DFT results

W(110) (clean surface), HfCl4 adsorbed on a full inhibitor layer of C6H6 (bound by C6H6 → C6H5* + ½ H2; 2.7 per nm²), lateral cell area 1.48 nm², under 10 Pa of gas; transition-state theory on r²SCAN+rVV10 (remark: not checked against measurements; with estimated vibrations); log10 of the fractional coverage of physisorbed or chemisorbed intact molecules in equilibrium with the gas at 250 °C, not counting reactions: -8.2